DFT results

[r2SCAN+rVV10] silicon (100) surface, initially bare with p(2×2) buckled dimers, with 0.8 × 10¹⁴ S atoms/cm² adsorbed, 1.18 nm² slab cell (remark: this method missed its lab check on level shifts): valence band edge of the top half of the slab, referenced to the vacuum level = -5.40 eV, vacuum-referenced CBM projected on the upper half of the slab = -4.87 eV
[r2SCAN+rVV10] 29.8 F/nm² adsorbed on the initially bare 4H-SiC (11-20) surface, 1.07 nm² slab cell (remark: a rebuilt layer, which a real surface needn't reach; this method missed its lab check on level shifts): valence band edge of the top half of the slab, referenced to the vacuum level = -6.35 eV, vacuum-referenced CBM projected on the upper half of the slab = -5.10 eV